First-principles data

compound  symmetry  system  theory  remark  result  lab value
Mg4PBr5  P-62m  -  PET-OMAD-S (machine-learned potential)  without LO-TO splitting  highest phonon wavenumber at q = 0 (without LO–TO splitting) 376 cm^-1  -
ordered BaHf0.5Ti0.5Se3  P-3m1  +2% [0001] uniaxial strain  DFT (PBEsol)  -  length of lattice vector a 6.997 Å; c-axis lattice parameter 6.211 Å; volumetric mass density 6.147 g/cm^3; average distance from each atom to its closest neighbor 2.763 Å; minimum distance from Ba to its nearest neighbors 3.499 Å; maximum first-shell bond length around barium 3.780 Å  -
Li4AgF5  C2/m  +1.5% biaxial strain in (001), no Poisson relaxation  DFT (PBEsol)  -  E_strained − E_unstrained 1.134 meV/atom; average of the two in-plane principal stresses (tension taken as positive) 2.121 GPa  -
dhcp Co  P63/mmc  -  MACE-MPA-0 (machine-learned potential)  without LO-TO splitting  highest phonon wavenumber at q = 0 (without LO–TO splitting) 240 cm^-1  -
ordered BiSbSe1.5Te1.5  Pm  -1% biaxial strain parallel to (001)  r²SCAN+rVV10  -  theoretical band gap 0.3 eV  -
ScTaO4  Pnc2  +0.8% [001] uniaxial strain  MACE-MPA-0 (machine-learned potential)  -  frequency of the lowest Γ-point optical mode (negative values denote imaginary frequencies) 122.9 cm^-1  -
ZrWMo2Si4  Pmm2  -  PET-OMat-S (machine-learned potential)  -  incompressibility 169 GPa  -
YNbO4  P2/c  -  DFT (PBEsol)  -  length of lattice vector a 5.091 Å; b-axis length 5.396 Å; c-axis lattice parameter 5.284 Å; volumetric mass density 5.657 g/cm^3; average distance from each atom to its closest neighbor 1.967 Å; β (conventional cell) 96.12 °  YNbO4 (C2/c): density = 5.52 g/cm³